substitutional Zn on an Al site near the amorphous Al2O3/amorphous InGa3Zn2O8 interface, 0.2 Å from interface 1 in a-InGa3Zn2O8, coordinated by 5 O by TASK (remark: one site in one model; shallow levels aren't counted) → only stable charge state within the gap of amorphous InGa3Zn2O8 -1 e